Computed values

* low-density a-InGaZnO4 model with ρ = 5.24 g·cm⁻³, Zn atom (bonded to 5 O; 3.41 Å from the defect) at an O vacancy (charge +2; the missing O was bonded to 1 In, 1 Ga and 2 Zn; nearest metals In at 2.3 Å, Zn at 2.4 Å, Zn at 2.5 Å, Ga at 2.8 Å and Zn at 3.4 Å): HSE06 on r2SCAN geometries (remark: such values missed their lab check; a learned potential made the glass; the sign means little, as η is near 1) quadrupole coupling C_Q of ⁶⁷Zn 18.0 MHz